Computed values

the gas-phase ligand exchange TiF4 + TiCl4 → TiClF3 + TiCl3F
functional: PBE0-D3(BJ) on a saddle from the learned potential OrbMol-v2
remark: not checked against measurements; DFT didn't confirm this saddle
transition-state energy without ZPE or thermal corrections vs. the free reactants (singlet route, step 2 of 2): -8.8 kJ/mol

interstitial H in amorphous In-Ti oxide (In:Ti = 5:1), Fermi level at the conduction band minimum, against ½H2
functional: HSE06 (relaxed in HSE06)
remark: a learned potential made the glass; not checked against measurements; single trapped electrons weren't searched, and may be lower in hybrids
root-mean-square deviation of the formation energy from its site average, charge +1: 0.30 eV
standard deviation of the formation energy over sites in charge state -1 (only hydride configurations counted for charge -1): 0.29 eV

gaseous Hf(NMe2)2(OH), name: bis(dimethylamido)(hydroxo)hafnium
functional: G0W0@ωB97X-D3(BJ)//ωB97X-D3(BJ)
remark: not checked against measurements
electron binding energy of occupied level 19, numbered downward from the highest with degenerate levels taken together: 29.5 eV
electron binding energy of occupied level 20, numbered downward from the highest with degenerate levels taken together: 39.2 eV

reaction Al(N(CH3)2)2(dmap)* → Al(N(CH3)2)(dmap)* + N(CH3)2* on Al-terminated NiAl(100), dmap: 1-dimethylamino-2-propoxide
functional: optB88-vdW//rev-vdW-DF2
remark: this method puts whole depositions too far uphill
reaction energy E$_{rxn}$, non-interacting separate adsorbates: -0.40 eV

Re_i in amorphous W$_{4}$N, atom relaxed after insertion at the largest voids, unweighted mean over sites
functional: r2SCAN
remark: this method missed its lab check; a learned potential made the glass; single hops understate the barrier to diffusion
lowest barrier for a single hop: 1.79 eV
transition-state solution energy for the easiest hop, relative to bulk rhenium: 3.04 eV

Al$_{3}$Hf in #139, free-standing [110] nanowire (d = 0.56 nm), D022, Al$_{6}$Hf$_{2}$ per repeat unit, i.e. 8 atoms
functional: r2SCAN
remark: partly reconstructed from the ideal cut; magnetic here, unlike the bulk, perhaps spuriously
average relaxation-induced bond strain with respect to the ideal as-cut geometry: -1.4 %
greatest width of the nanowire between atomic centres: 3.8 angstrom

the aqueous cleavage of the Ge-H bond of Ge(GeH3)3-H (a cluster model of germanium) by HF2⁻ with NH4⁺, 3 further explicit waters, etchant at 1 mol/L, its parts already together, direct path with no adduct
functional: r²SCAN-D4/SMD//B3LYP-D4
remark: this method missed its lab check
free energy of the pre-reaction complex with respect to the isolated reactants at 25 °C: 18.9 kJ/mol
relative Gibbs free energy of the TS for Ge–F formation, Ge–H cleavage and H transfer at 25 °C (separated reactants = 0): 121.2 kJ/mol
free energy of the product complex with respect to the isolated reactants at 25 °C: 20.5 kJ/mol

reaction Al(CH3CH(CH2)CH3)3Br* + ZrBr3* → Al(CH3CH(CH2)CH3)2Br* + Zr(CH3CH(CH2)CH3)Br3* on Al-terminated D023-ZrAl3(110)
functional: rev-vdW-DF2
TS Al···C distance (bond cleavage): 2.30 angstrom
TS C···Zr distance (bond formation): 3.80 angstrom
transition-state imaginary-mode wavenumber with immobile slab atoms, sign dropped: 281 1/cm
Bader charge on the adsorbate in the transition state (net): -1.52 e
zero-point energy correction to the forward activation energy: 0.00 eV

MoI$_{4}$(ads) → MoI$_{3}$(ads) + I(ads) on Mo$_{3}$Si(110) (Si termination, Cl precoverage 7.4 nm⁻²), simulation cell of 1.35 nm² in the surface plane
functional: optB88-vdW//rev-vdW-DF2
remark: the same calculation in rev-vdW-DF2 missed its lab check on clean surfaces' barriers; the layer rearranges into a higher form than its reference, and a lower one may exist; it binds differently on the clean surface
TS energy shift, covered minus clean surface, gas-referenced: 2.74 eV

the reaction Co(CH2CHCH2)(CO)3* → Co(CO)3* + CH2CHCH2* on Co/Si-terminated CoSi(100) precovered with 5.1 I per nm², 1.56 nm² cell
functional: rev-vdW-DF2
remark: this method missed its lab check on clean surfaces' barriers
E$_{a}$ from the adsorbed reactant: 0.68 eV

the reaction SiI2CH3* → SiICH3* + I* on Si-terminated Mo5Si3(110)
functional: optB88-vdW//rev-vdW-DF2
remark: not checked against measurements
reaction energy E$_{rxn}$, non-interacting separate adsorbates: -1.14 eV

Ru in #225, stretched along [221], otherwise unconstrained
functional: r2SCAN
remark: past the first instability in r2SCAN
ε$_{trans}$ (⊥ load, ⊥ [1-10]) at ε$_{axial}$ = +5%: -1.8 %
ε$_{trans}$ (⊥ load, ⊥ [1-10]) at ε$_{axial}$ = +7.5%: -2.6 %
ε$_{trans}$ (⊥ load, ⊥ [1-10]) at ε$_{axial}$ = +10%: -3.2 %
ε$_{trans}$ (⊥ load, ⊥ [1-10]) at ε$_{axial}$ = +12.5%: -4.1 %
ε$_{trans}$ (⊥ load, ⊥ [1-10]) at ε$_{axial}$ = +15%: -5.1 %
ε$_{trans}$ (⊥ load, ⊥ [1-10]) at ε$_{axial}$ = +16.2%: -5.7 %